DFT results

1. Rb2UBrCl6 (P1): r2SCAN+U DOS-weighted average of E − E_VBM over occupied Br 4p states -0.18 eV, electron occupation of the 3p subshell per chlorine atom 5.3, DOS-weighted average of E − E_VBM over occupied Cl 3p states -3.09 eV
2. Li2Ba2USe5 (C2/m): r2SCAN+rVV10 DOS-weighted average of E − E_VBM over occupied Se 4p states -2.41 eV
3. KPdPaTe3 (Cmcm): r2SCAN+rVV10 DOS-weighted average of E − E_VBM over occupied Pa 5f states -1.28 eV, electron occupation of the 5s subshell per tellurium atom 1.7, DOS-weighted average of E − E_VBM over occupied Te 5s states -11.14 eV, electron occupation of the 5p subshell per tellurium atom 4.3, DOS-weighted average of E − E_VBM over occupied Te 5p states -2.79 eV
4. BiMn2I8 (C2/m): r2SCAN+U+rVV10 DOS-weighted average of E − E_VBM over occupied I 5p states -1.55 eV
5. KPuCl5 (C2/c): r2SCAN+U DOS-weighted average of E − E_VBM over occupied Cl 3p states -1.43 eV
6. CsCrP2Se5S2 (C2): r2SCAN+rVV10 DOS-weighted average of E − E_VBM over occupied Se 4p states -2.34 eV, electron occupation of the 3p subshell per sulfur atom 4.6, DOS-weighted average of E − E_VBM over occupied S 3p states -2.74 eV
7. LiBaAgSiS4 (I-4): r²SCAN DOS-weighted average of E − E_VBM over occupied S 3p states -2.83 eV
8. CsPHSe3 (C2/m): r2SCAN+rVV10 DOS-weighted average of E − E_VBM over occupied Se 4p states -2.17 eV
9. Rb3Sn2I5Br2 (I4/mmm): r2SCAN+rVV10 DOS-weighted average of E − E_VBM over occupied I 5p states -2.97 eV, electron occupation of the 4p subshell per bromine atom 5.6, DOS-weighted average of E − E_VBM over occupied Br 4p states -3.00 eV
10. LiTl2AgS4 (I-4): r2SCAN+rVV10 DOS-weighted average of E − E_VBM over occupied S 3p states -2.37 eV
11. Cu2NiPS4 (I-4): r²SCAN DOS-weighted average of E − E_VBM over occupied S 3p states -5.02 eV
12. In4BrCl3 (Pmn2_1): r2SCAN+rVV10 DOS-weighted average of E − E_VBM over occupied Cl 3p states -3.06 eV
13. RaThAs2 (R-3m): r2SCAN+rVV10 DOS-weighted average of E − E_VBM over occupied As 4p states -1.25 eV
14. Tl2CrTi2S6 (P-1): r²SCAN DOS-weighted average of E − E_VBM over occupied Ti 3d states -3.18 eV, electron occupation of the 3p subshell per sulfur atom 4.7, DOS-weighted average of E − E_VBM over occupied S 3p states -3.47 eV
15. CrGeSe3 (P2_1/m): r2SCAN+rVV10 DOS-weighted average of E − E_VBM over occupied Se 4p states -3.14 eV
16. KErTe2 (R-3m): r2SCAN+rVV10 DOS-weighted average of E − E_VBM over occupied Te 5p states -1.81 eV
17. CsPbCrCl6 (P312): r2SCAN+U+rVV10 DOS-weighted average of E − E_VBM over occupied Cr 3d states -2.29 eV, electron occupation of the 3p subshell per chlorine atom 5.5, DOS-weighted average of E − E_VBM over occupied Cl 3p states -1.92 eV
18. KZnScS3 (Cmcm): r²SCAN DOS-weighted average of E − E_VBM over occupied S 3p states -1.99 eV
19. SrLaAgTe3 (Pnma): r2SCAN+rVV10 DOS-weighted average of E − E_VBM over occupied Te 5s states -10.72 eV, electron occupation of the 5p subshell per tellurium atom 4.8, DOS-weighted average of E − E_VBM over occupied Te 5p states -2.18 eV
20. silver bismuth selenide (AgBiSe2) (I4_1/amd): r2SCAN+rVV10 DOS-weighted average of E − E_VBM over occupied Se 4p states -3.15 eV
21. SrLuAuSe3 (P2_1/m): r2SCAN+rVV10 DOS-weighted average of E − E_VBM over occupied Se 4p states -2.95 eV
22. LaAgPoS (R-3m): r2SCAN+rVV10 DOS-weighted average of E − E_VBM over occupied Po 6p states -2.23 eV, electron occupation of the 3p subshell per sulfur atom 4.6, DOS-weighted average of E − E_VBM over occupied S 3p states -2.90 eV
23. K4Y3ScTe8 (R-3m): r2SCAN+rVV10 DOS-weighted average of E − E_VBM over occupied Te 5s states -10.22 eV, electron occupation of the 5p subshell per tellurium atom 4.9, DOS-weighted average of E − E_VBM over occupied Te 5p states -1.81 eV
24. Hg2SnCl2 (R-3m): r2SCAN+rVV10 DOS-weighted average of E − E_VBM over occupied Cl 3p states -3.97 eV